First-principles data

Q: What does HSE06 give for the point defect Vac<sub>Ti</sub> in anatase titania (net spin 2 μB at charge 0 and 1 μB at charge -1, in a metastable form at charge 0) (remark: one charge is never the lowest (negative U))?
A: The (0/−) charge transition level above the VBM is 1.21 eV and the (0/−) charge transition level below the CBM is 2.46 eV.